Simulation summary

Q: What does PBE+D3(BJ) give for N substituting for O (site 1 of 3) in SeO2 (Pmc21) (1 in 16)?
A: The total spin moment per cell is 1 Bohr magnetons and the maximum site-projected spin moment is 0.522 Bohr magnetons.

Task: estimate the PET-MAD-S 1.6 (machine-learned potential) result for Ge2BiSbTe2Se3 (Cm) (remark: doubtful: the cell and its end members may not have kept one structure).
Answer: energy of mixing ΔE_mix (reference states: Ge2BiSbTe5 and Ge2BiSbSe5, both in space group Cm) 6.301 meV per atom

Q: What does PBE+D3(BJ) give for In5PAs3Sb (R3m)?
A: The calculated band gap is 0.0 eV.

Task: estimate the r2SCAN meta-GGA result for Cu on the Zn site (Cu_Zn) in zinc-blende ZnS (F-43m) (25% Cu doping) (remark: doubtful).
Answer: total spin moment per cell 0.312 Bohr magnetons and maximum site-projected spin moment 0.135 Bohr magnetons

Task: estimate the PBE+rVV10L result for a nanosheet of Ti2S3Se (Cm) (N = 2 layers).
Answer: calculated E_g^dir 0.276 eV

Q: What does GGA-PBE give for BeGeAs2 (I-42d)?
A: The G_VRH is 51.80 GPa, the isotropic Young's modulus in the Voigt–Reuss–Hill (VRH) scheme is 124.5 GPa, the C11 is 120.3 GPa, the C12 is 44.97 GPa, the C13 is 43.03 GPa and the C33 is 122.7 GPa.

Q: What does r2SCAN meta-GGA give for the (11-20) surface of δ-WN (P-6m2) (5.7 Å film)?
A: The surface energy per unit area is 1.8 J/m².

Task: estimate the GGA-PBE result for Sn2GeSiO8 (Pmmm) (remark: doubtful: it includes the strain energy of another functional's geometry).
Answer: formation energy from the elements -1.7 eV/atom